Simulation summary

Compound; System; Method; Remark; Result
Sc/Ta-substituted CaTiO₃ in the perovskite structure (1 Ti-site Sc and 1 Ti-site Ta per 8 f.u.); lowest arrangement found, stress-free, space group P1, pseudocubic axes a ≤ b ≤ c, single domain at 0 K and fixed strain; DFT (PBEsol); "the same calculation in r2SCAN+rVV10 missed its lab check; functionals disagree on how polar it is; seems to include a switch that may be irreversible; the cell is polar, so this may be a frozen ferroelectric's response; r2SCAN+rVV10 overestimates undoped CaTiO3's permittivity"; "a-axis large-signal dielectric constant κ for a ±1 MV/cm field swing 137; a-axis polarisation induced by a field of 1 MV/cm in the less polarisable sense 8.26 μC/cm²; W_st (1 MV/cm, E ∥ a, stiffer sense) 3.71 J/cm³; induced dipole moment per unit volume along a at 1 MV/cm (softer bias polarity) 15.74 μC/cm²; stored energy density ∫E dP from 0 to 1 MV/cm along a, in the softer sense 6.20 J/cm³"
GaAs(110) with one OH adsorbed at each top-layer Ga site and one H at each top-layer As site; "Si atom (in Cl5Si2; bonded to 2 Cl and Si, and to O of the surface) of the adsorbed product of the step O-H* + Si2Cl6 → O-Si(SiCl3)Cl2* + HCl (SiCl3 = trichlorosilyl), coverage 0.74 per nm²"; r²SCAN ΔSCF on r²SCAN+rVV10 geometries; "not checked against measurements; the surface is metastable, as it has a lower form; the product may have lower forms"; "ΔE_B(Si 2p3/2) relative to Si coordinated by 3 Cl and one Si in Si₂Cl₆ gas -1.90 eV; Si 2p3/2 chemical shift in the initial-state approximation, referenced to silicon bonded to 3 Cl and one Si in the free Si₂Cl₆ molecule -0.80 eV; final-state contribution to the Si 2p3/2 core-level shift relative to Si bonded to 3 Cl and Si in gas-phase Si₂Cl₆ -1.10 eV"
free-standing (111) slab of polar orthorhombic (Pca21) Hf₀.₅Zr₀.₅O₂ with 6 cation layers; polar axis c, Hf and Zr in alternate planes, 1×2 cell, with 2 × (OH⁻ added on the positive face and H⁺ added on the negative face), doped with 2 Y for Hf and 1 O vacancy per 91 Å² cell, dopants in the middle layers; one-shot HSE06 on r²SCAN+rVV10 orbitals and geometries; not checked against measurements; E_sol (from bixbyite Y₂O₃, releasing m-HfO₂) 0.609 eV per Y
Ti diffusion along the coincidence interface of Ru(0001) with Ti-terminated TiN(111); matched at 16:13 surface cells, rotated by 13.9°, TiN strained by 0.3% and 0.3%; DFT (PBEsol); "the same calculation in r2SCAN missed its lab check; an idealized interface"; "energy of substitutional Ti relative to the lowest-energy Ti configuration there 0.00 eV; energy difference between the substitutional Ti–vacancy pair on Ru sites and the most stable state of Ti there 1.75 eV"